First-principles data

AlFeLi$_{2}$O$_{4}$ (C222$_{1}$), (110) facet
functional: r2SCAN+U
ionization potential: 5.5 eV